Within DD-PBE0 on HSE06 geometries, In on Si's site next to a vacancy of Si in diamond cubic Si in Fd-3m (charge -2, spin 1/2, about C2h symmetry, nucleus: In with 6 Si at 2.81 to 2.83 Å, part of the defect, 2.83 Å from the atom with the most spin) (remark: the isotropic part lacks core polarization) is found to have an isotropic ¹¹⁵In hyperfine coupling a of -230 MHz and an axial ¹¹⁵In hyperfine coupling b (A∥ = a + 2b) of 2.61 MHz.
Within DFT-r2SCAN, an O atom (bonded to 1 Ga and 2 Zn; 3.05 Å from the defect) at an O vacancy (charge +2; the missing O was bonded to 1 Ga and 2 Zn; nearest metals Zn at 1.9 Å, Ga at 2.4 Å, Zn at 2.5 Å, Ga at 2.8 Å and Zn at 3.6 Å) in amorphous mixed oxide of indium, gallium and zinc in the atomic proportions 1:3:6 (remark: not checked against measurements; a learned potential made the glass; without the cell's charged background, about 0.2 eV higher per unit of positive charge; with the core hole its sign may differ) is found to have an initial-state O 1s binding-energy shift (relative to its element's mean in the defect-free film) of -0.41 eV and an initial-state O 1s binding-energy shift (relative to the same atom without the defect) of 0.20 eV.
cleavage of hydrogen from surface-bound Si3H8, with SiH3SiHSiH3 and H both staying adsorbed, on tetragonal MoSi2(112) terminated by silicon was studied in RPBE//rev-vdW-DF2 (remark: not checked against measurements), where its reaction energy (each species adsorbed separately) equals -1.22 eV.
Within harmonic transition-state theory on RPBE//rev-vdW-DF2, the surface reaction of acac ligands with adsorbed CH3OH to adsorbed Hacac and CH3O on Mo(111) (Hacac: acetylacetone (enol), acac: acetylacetonate) (remark: the saddle has no imaginary mode on a rigid slab) is found to have a log10 of the forward rate constant in s⁻¹ (200 °C, per site at unit coverages) of 10.4, a log10 of the forward rate constant in s⁻¹ (300 °C, per site at unit coverages) of 10.7, a log10 of the forward rate constant in s⁻¹ (400 °C, per site at unit coverages) of 10.9 and a log10 of the backward rate constant in s⁻¹ (300 °C, per site at unit coverages) of 12.4.
tetragonal (P42/nmc) ZrO2 with Al on 6.25% of the cation sites and compensating vacancies on 1.56% of the O sites (clamped to the polar phase's (111) plane at -2% biaxial strain, in its own lowest orientation, one quasi-random Zr30Al2O63 cell) was studied in DFT (LDA) (remark: not checked against measurements), where its mean optical permittivity equals 5.41.
the reactant complex of the gas-phase abstraction Ru(PhEt)(chd) + H → Ru(cyclo[CH2CHCHCHCHCH])(PhEt) + H2 (doublet; PhEt: ethylbenzene, chd: 1,3-cyclohexadiene) was studied in ωB97M-V//ωB97X-D3(BJ) (remark: not checked against measurements), where its enthalpy at 298 K relative to the separated reactants equals -77.7 kJ/mol.
An In atom (bonded to 6 O at 2.14 to 2.27 Å) in amorphous mixed oxide of indium, gallium and zinc in the atomic proportions 10:1:1 (non-defective cell, melt-quench realization 4) was studied in HSE06 on r²SCAN geometries (remark: such values missed their lab check, which had only other elements; a learned potential made the glass), where its quadrupole coupling C_Q of ¹¹⁵In equals 174 MHz.
the first transition state in the aqueous cleavage of the Si-O bond of Si(OH)F2-OSiH3 (a cluster model of SiO2) by water (helped by H2SO4) (3 further explicit waters, etchant at 1 mol/L, its parts already together, associative path; at this point: Si-O forms) was studied in ωB97M-V/SMD//B3LYP-D4, where its Si-O Wiberg bond order (bond to the leaving group) equals 0.69, its intrinsic atomic orbital charge on the central Si equals 2.01 e, its intrinsic atomic orbital charge on the leaving O equals -1.01 e and its Si-O Wiberg bond order (forming bond) equals 0.23.
Within a collision-limit estimate on r²SCAN-D4//PBE0-D3(BJ), the gas-phase reaction TeMePh → TeMe + Ph (remark: not checked against measurements; spin-orbit coupling is treated only roughly) is found to have a log10 of an upper bound on the high-pressure rate constant in s⁻¹ (200 °C) of -8.5, a log10 of an upper bound on the high-pressure rate constant in s⁻¹ (300 °C) of -3.9 and a log10 of an upper bound on the high-pressure rate constant in s⁻¹ (400 °C) of -0.6.
An O atom (bonded to 4 Ga; 3.19 Å from the defect) at interstitial H (charge +1; as a hydroxyl; nearest metals Ga at 2.2 Å, Ga at 2.3 Å, Ga at 2.6 Å, Ga at 2.9 Å and Ga at 2.9 Å) in Ga2O3 with an amorphous structure was studied in HSE06 on r²SCAN geometries (remark: such values missed their lab check; a learned potential made the glass; includes a lasting rearrangement of the glass), where its quadrupole coupling C_Q of ¹⁷O equals 2.89 MHz.
Within DFT-r2SCAN, CaF2 (311) in Fm-3m (fluorite-type structure, 16.4 Å slab, relaxed in the 1×1 cell, a corrugated cut whose sides interlock by 0.82 Å, with F outermost on both sides, for the outermost F atom) is found to have an outward displacement from the bulk site of -0.15 Å, a lateral displacement from the bulk site of 0.35 Å, a Bader charge of -0.84 e and a shortest F-Ca distance of 2.21 Å.
Within DFT-HSE06, the O_i-O_i complex in GaInO4Zn in P2/m (cation-ordered cell, minimum-energy defect configuration for every charge state) (remark: the pair may not be bound; not checked against measurements) is found to have a lowest principal value of the elastic dipole (positive if it expands the crystal) (charge +2, Fermi level at the valence band top) of 19.5 eV, a middle principal value of the elastic dipole (positive if it expands the crystal) (charge +2, Fermi level at the valence band top) of 27.6 eV and a highest principal value of the elastic dipole (positive if it expands the crystal) (charge +2, Fermi level at the valence band top) of 34.5 eV.